Computed values

Q: What does hybrid DFT (HSE06) give for Hf2RuRh (110) (space group Fm-3m, No. 225) (9.1 Å thin film)?
A: The calculated band-gap energy is 0.00 eV.

Q: What does hybrid DFT (HSE06) give for Al8AsP3Sb4 (space group R-3m, No. 166)?
A: The calculated band-gap energy is 0.00 eV.

Q: What does DFT (r2SCAN) give for CrRh5 (space group Cmmm)?
A: The calculated band-gap energy is 0.00 eV.

Task: estimate the HISS result for PbClBr (001) (space group Pnma, No. 62) (13.7 Å thin film).
Answer: calculated band-gap energy 4.23 eV

Task: estimate the DFT (r2SCAN) result for Cs2GeF2Cl4 (space group I4/mmm, No. 139).
Answer: calculated band-gap energy 3.63 eV

Task: estimate the hybrid DFT (HSE06) result for Li3PSSe3 (space group Cm, No. 8).
Answer: calculated band-gap energy 3.17 eV

Q: What does rev-vdW-DF2 give for Ba2SrPd (010) (space group Immm, No. 71) (12.1 Å thin film)?
A: The calculated band-gap energy is 0.00 eV.

Task: estimate the DFT (r2SCAN) result for a nanosheet of NbGeTe4 (space group Cmc2_1, No. 36) (2-layer stack).
Answer: calculated band-gap energy 0.00 eV

Q: What does vdW-DF-cx give for NiFe (100) (space group P4/nmm, No. 129) (6.1 Å thin film)?
A: The calculated band-gap energy is 0.00 eV.

Task: estimate the r²SCAN+rVV10 result for Ti2Au (001) (space group I4/mmm, No. 139) (16.7 Å thin film).
Answer: calculated band-gap energy 0.00 eV

Q: What does hybrid DFT (HSE06) give for Rb (space group I4/mmm, No. 139)?
A: The calculated band-gap energy is 0.00 eV.
In the lab, Rb (Im-3m) shows a band gap of 0 eV (a metal, no gap).

Task: estimate the DFT (r2SCAN) result for a thin (100)-oriented layer of Cd3Zn2S5 (film thickness ~8 Å, {110}-oriented with respect to the parent cubic axes, O in place of the outermost S).
Answer: calculated band-gap energy 1.33 eV